Calculated properties

SnGeSi (P3m1) (ε_biax = +1% in the (0001) plane) was studied in SevenNet-l3i5 (machine-learned potential) (remark: without LO-TO splitting), where its highest Γ-point phonon frequency equals 396 1/cm. Within r2SCAN, Mn2CoSn (F-43m) (+2% biaxial strain in the (111) plane) (remark: without LO-TO splitting) is found to have a highest Γ-point phonon frequency of 249 1/cm. Rb2BaCd2O4 (C2/m) was studied in r2SCAN (remark: without LO-TO splitting), where its highest Γ-point phonon frequency equals 487 1/cm. Within WC, CoAuP (P4/nmm) (remark: without LO-TO splitting) is found to have a highest Γ-point phonon frequency of 373 1/cm. hexagonal zirconium monoxide (uniaxial [1-100] strain of +1.6%, laterally clamped) was studied in PBEsol (remark: without LO-TO splitting), where its highest Γ-point phonon frequency equals 516 1/cm. Within PBEsol, KAu2PSe4 (I222) (remark: without LO-TO splitting) is found to have a highest Γ-point phonon frequency of 406 1/cm. Sr2CdO2Br2 (C2/m) was studied in r2SCAN+D3(BJ) (remark: without LO-TO splitting), where its highest Γ-point phonon frequency equals 573 1/cm. Within CHGNet 0.3.0 (machine-learned potential), BaCoCu2O4 (P4/mmm) (at the lattice parameters of SrCoCu2O4) (remark: without LO-TO splitting) is found to have a highest Γ-point phonon frequency of 563 1/cm. Sn3InO (Pm-3m) (ε_biax = -1% in the (001) plane) was studied in LDA (remark: without LO-TO splitting), where its highest Γ-point phonon frequency equals 98 1/cm. Within r2SCAN, In2Al3P4Sb (R3m) (+2% biaxial strain in the (11-20) plane, other dimensions held) (remark: without LO-TO splitting) is found to have a highest Γ-point phonon frequency of 427 1/cm. Within PBEsol, Ga2AlAs3 (I-4m2) (-1% biaxial strain in the (001) plane) (remark: without LO-TO splitting) is found to have a highest Γ-point phonon frequency of 379 1/cm. KHg2InSe4 (I222) was studied in PBEsol (remark: without LO-TO splitting), where its highest Γ-point phonon frequency equals 238 1/cm.